Simulation summary

The band of the Si-C stretch of CH2 bonded to C and Si (2 modes per cell) at the reacting site after the step N-H* + Si(nPr)Cl3 → N-Si(nPr)Cl2* + HCl on β-Si3N4(0001) with NH2 and NH coverages of 6.0 and 6.0 nm⁻² (cell area 1.5 nm²) was studied in r2SCAN+rVV10 (remark: not checked against measurements; the product may have lower forms), where its IR band intensity per simulation cell (electric field along the surface normal) equals 2.0 km/mol. The band of the bend of OH bonded to two Al and Hf (the lower in wavenumber of 2 such; 2 modes per cell) at the reacting site before the step O-H* + O-Hf(OH)3* → (O)2Hf(OH)2* + H2O (earlier: HfCl4 binds at O-H and loses Cl as HCl, then H2O replaces the grafted group's Cl with OH, releasing HCl (three times)) on surface-hydroxylated α-Al2O3(0001) with bridge-bonded OH at an areal density of 15.3 nm⁻² (cell area 1.4 nm²) was studied in DFT-PBEsol (remark: not checked against measurements; less sure, as it couples to atoms that were held), where its IR band intensity per simulation cell (electric field along the surface normal) equals 6.4 km/mol. Within DFT-PBEsol, the band of the symmetric Si-C stretch of CH3 bonded to Si (mixed with the symmetric Si-O stretch of O bonded to two Si; motion of the slab's own bonds; one mode per cell) at the reacting site after the step O-H* + SiMe3(NC4H8) → O-SiMe2(NC4H8)* + CH4 on OH-terminated α-cristobalite SiO2(101) with 4.9 single Si-OH groups per nm² (cell area 1.6 nm²) (remark: not checked against measurements; the product may have lower forms; less sure, as it couples to atoms that were held) is found to have an IR band intensity per simulation cell (electric field along the surface normal) of 2.9 km/mol. Within rev-vdW-DF2, the band of the bend of OH bonded to Si (mixed with the Si-O stretch of OH bonded to Si; motion of the slab's own bonds; one mode per cell) at the reacting site before the step O-H* + MoO2Cl2 → O-MoO2Cl* + HCl on Si0.5Ge0.5(100), with OH on each dimer's Si and H on its Ge, on alternate sides of the row (1.2 nm² cell) (remark: not checked against measurements; one random arrangement of the alloy) is found to have an IR band intensity per simulation cell (electric field along the surface normal) of 11 km/mol. The band of the skeletal bend at C bonded to two C and O (mixed with the rock of CH3 bonded to C; C-C stretch of CH bonded to two C; the highest in wavenumber of 4 such; 2 modes per cell) at the reacting site after the step Si-H* + Ir(acac)3 → Si-Ir(acac)2* + Hacac on 2×1-reconstructed (100) face of silicon with one hydrogen atom chemisorbed on every dimer atom (cell area 1.2 nm²) was studied in r2SCAN+rVV10 (remark: not checked against measurements; the product may have lower forms), where its IR band intensity per simulation cell (electric field along the surface normal) equals 0.0 km/mol. The band of the Hf-O stretch of O bonded to two Hf and Ru (the lower in wavenumber of 2 such; one mode per cell) at the reacting site after the step O-H* + RuCp2 → O-Ru(C5H5)* + CpH on hydroxylated m-HfO2(-111) with 2.3 terminal and 2.3 bridging OH groups per nm² (cell area 1.3 nm²) was studied in DFT-PBEsol (remark: not checked against measurements; the product may have lower forms; less sure, as it couples to atoms that were held; rough, from few k-points), where its absolute IR intensity A per cell (E ∥ surface, both directions summed) equals 120 km/mol. Within r2SCAN+rVV10, the band of the Si-O stretch of OH bonded to Ga and Si (one mode per cell) at the reacting site after the step O-SiH2(NHtBu)* + H2O → O-SiH2(OH)* + tBuNH2 (earlier: SiH2(NHtBu)2 binds at O-H and loses NHtBu as tBuNH2) on a-InGaZnO4 (6.9 OH/nm²) (cell area 1.2 nm²) (remark: not checked against measurements; one small patch, and a learned potential made the glass; the product may have lower forms) is found to have an IR band intensity per simulation cell (electric field along the surface normal) of 60 km/mol. The band of the antisymmetric N-C stretch of CH3 bonded to N (the highest in wavenumber of 3 such; one mode per cell) at the reacting site after the step Ti(NMe2)4 → Ti(NMe2)3* + NMe2* on pristine Ru(0001) (cell area 1.0 nm²) was studied in rev-vdW-DF2 (remark: not checked against measurements; the product may have lower forms), where its IR band intensity per simulation cell (electric field along the surface normal) equals 1.8 km/mol. Within r2SCAN+rVV10, the band of the bend of CH bonded to two C and three Mo (mixed with the bend of CH bonded to two C and two Mo; bend of CH bonded to two C, Mo and Pt; the highest in wavenumber of 4 such; 4 modes per cell) at the reacting site after the step Pt(MeCp)Me3 → Pt(MeCp)Me2* + Me* on pristine Mo(110) (cell area 1.1 nm²) (remark: not checked against measurements; other bonds also changed, which the equation doesn't show; the product may have lower forms) is found to have an IR band intensity per simulation cell (electric field along the surface normal) of 0.2 km/mol. Within r2SCAN+rVV10, the band of the bend of CH bonded to two C and Ru (mixed with the C-C stretch of CH bonded to two C and Ru; the 4th highest in wavenumber of 6 such; 2 modes per cell) at the reacting site after the step RuCp2 → Ru(C5H5)* + C5H5* on Ir(111), with a quarter layer of O in fcc hollows (2×2) (1.0 nm² cell) (remark: not checked against measurements; the product may have lower forms) is found to have an IR band intensity per simulation cell (electric field along the surface normal) of 1.2 km/mol. Within rev-vdW-DF2, the band of the bend of OH bonded to three Mg (mixed with the bend of OH bonded to Hf and three Mg; the 4th highest in wavenumber of 4 such; 6 modes per cell) at the reacting site after the step O-H* + Hf(NMe2)4 → O-Hf(NMe2)3* + HNMe2 on MgO(111) covered with bridging OH at 13.1 per square nanometre (cell area 0.9 nm²) (remark: not checked against measurements; the product may have lower forms; less sure, as it couples to atoms that were held) is found to have an IR band intensity per simulation cell (electric field along the surface normal) of 28 km/mol. The band of the S-H stretch of weakly hydrogen-bonded SH2 bonded to Zn (the 4th highest in wavenumber of 4 such; one mode per cell) on cubic (zinc-blende) ZnS(110) with H2S adsorbed two-thirds molecularly and one-third dissociatively as SH and H, at one molecule per surface Zn site (cell area 1.2 nm²) was studied in r2SCAN+rVV10 (remark: not checked against measurements), where its IR band intensity per simulation cell (electric field along the surface normal) equals 0.0 km/mol. Within r2SCAN+rVV10, the band of the Si-O stretch of OH bonded to Si (the higher in wavenumber of 2 such; one mode per cell) on 4H-SiC(0001) with one Si–OH bond at every outermost Si atom (cell area 1.0 nm²) (remark: not checked against measurements; an idealized termination) is found to have an IR band intensity per simulation cell (electric field along the surface normal) of 400 km/mol. Within DFT-PBEsol, the band of the bend of NH bonded to three Al (the 2nd highest in wavenumber of 4 such; one mode per cell) at the reacting site after the step N-H* + HfCl4 → N-HfCl3* + HCl on (10-10) surface of AlN with one NH2 group bonded to each outermost aluminum and one hydrogen atom to each outermost nitrogen (cell area 0.9 nm²) (remark: not checked against measurements; the product may have lower forms; rough, from few k-points) is found to have an absolute IR intensity A per cell (E ∥ surface, both directions summed) of 320 km/mol. The band of the symmetric Ta-N stretch of NH bonded to three Ta (mixed with the skeletal bend at NH bonded to three Ta; 11 modes per cell) on θ-TaN(0001), with a full layer of NH in the places of the next N (cell area 0.9 nm²) was studied in rev-vdW-DF2 (remark: not checked against measurements; an idealized termination), where its IR band intensity per simulation cell (electric field along the surface normal) equals 0.0 km/mol.